Simulation summary

* orthorhombic CaRuO$_{4}$ (Pbcn): r2SCAN+rVV10 magnetic moment per atom 0.0 Bohr magnetons per atom
* monoclinic Ca$_{23}$PdSn$_{4}$O$_{32}$ (P2/m): r2SCANh magnetic moment per atom 0.0 Bohr magnetons per atom
* rhombohedral CdAl$_{3}$Sb$_{3}$Se (R3m): DFT (r2SCAN) magnetic moment per atom 0.0 Bohr magnetons per atom
* hexagonal RbScTe$_{2}$ (P6$_{3}$/mmc): r2SCAN+rVV10 magnetic moment per atom 0.0 Bohr magnetons per atom